Simulation summary

When interstitial Ta at the Frank partial of vacancy type in Si (space group Fd-3m) (Burgers vector 1/3⟨111⟩, line along ⟨110⟩, fault plane (111), core structure: 5/7 ring, with every atom fourfold, one defect per 15.4 Å of line) is calculated with HSE06 on r2SCAN geometries (remark: not checked against measurements), the Fermi level above the bulk VBM at which the defect in the bulk changes between charge states 0 and -1 is 0.98 eV. We ran DFT-r2SCAN on Na on Zn's site at the Te core of the 30° Shockley partial in ZnTe (space group F-43m) (Burgers vector 1/6⟨112⟩, line direction ⟨110⟩, glide plane (111), lowest-energy core found, one defect per 17.3 Å of line) (remark: not checked against measurements; includes the potential of a charged line, which depends on the cell) and found that its ε(+1/-1) − E_VBM,bulk at the core is 0.83 eV.